DFT results

Task: estimate the r2SCAN molecular dynamics result for the recoil ejection of Ti from the surface of TiN (100) (bare starting surface, added oxygen coverage 22.4 nm⁻²) (Ti knocked outward at 0° to the surface normal, starting 2.15 Å below the highest atom, 5 Ti-O bonds to the substrate, 0.71 nm² supercell at 0 K) (remark: not checked against measurements; the free atom's calculated spin isn't the real one's).
Answer: outward kinetic energy left to the Ti once it has escaped (estimated after a recoil of 14.77 eV) 0.58 eV and outward kinetic energy left to the Ti once it has escaped (estimated after a recoil of 20.65 eV) 6.24 eV